formula	symmetry	system	functional	remark	result
zinc sulfide (ZnS)	P6_3mc	WZ, [10-10] tension, other σ_ij = 0	HSE06 on r²SCAN geometries	the same calculation in r2SCAN missed its lab check	ideal tensile strength (estimated at r2SCAN's peak strain) 11.4 GPa
ruthenium (Ru)	P6_3/mmc	ordered alloy with aluminum at a site fraction x = 1/16 on the ruthenium sublattice, P-6m2 Ru15Al cell, zero net charge, [0001] tensile loading, transverse and shear stresses relaxed	DFT (PBEsol)	not checked against measurements; earlier instabilities weren't tested; the pure host has one before its peak	ideal tensile strength (first peak of the true stress) 36.0 GPa; engineering tensile strain at the peak stress 12.5 %; change in the ideal tensile strength from the pure host's -24.4 %
iron monoaluminide (FeAl)	Pm-3m	[110] tensile deformation with full transverse and shear relaxation	DFT (PBEsol)	the same calculation in r2SCAN missed its lab check; in r2SCAN an instability sets in before the peak	ideal tensile strength (first peak of the true stress) 38.4 GPa
Σ9 (221)[1-10] STGB in fcc Au	-	elongated perpendicular to the interface at 0 K, in-plane lattice constrained, 76-site bicrystal, least width 5.8 Å, interfaces separated by 13 Å, 450 eV cutoff	r2SCAN meta-GGA	not checked against measurements; usually a few % past an instability	ideal tensile strength (the highest normal stress) 8.3 GPa
substitutional titanium impurity at the Σ5 (210)[001] symmetric tilt grain boundary in face-centered cubic copper	-	30-site bicrystal (narrowest width 3.6 Å, GBs 12 Å apart) with one Ti per 0.14 nm² of GB, stretched normal to the GB plane at 0 K with the lateral cell vectors frozen	RPBE	not checked against measurements; a rearranged structure's, as its atoms slid first; usually a few % past an instability	ideal tensile strength (the highest normal stress) 13.2 GPa
equiatomic iron-cobalt (CoFe)	Pm-3m	[110] tensile deformation with full transverse and shear relaxation	DFT (PBEsol)	this method missed its lab check; in PBEsol an instability sets in before the peak	ideal tensile strength (first peak of the true stress) 38.8 GPa; ratio of the ideal strength to the Young's modulus 0.142